Calculated properties

## Hf₂CuAuZn₈ (space group Immm)
PET-OMAD-S (machine-learned potential) results
E_f: -0.2 eV per atom

## V₄Rh (space group C2/m)
rev-vdW-DF2 results
remark: doubtful: it includes the strain energy of another functional's geometry
E_f: -0.2 eV per atom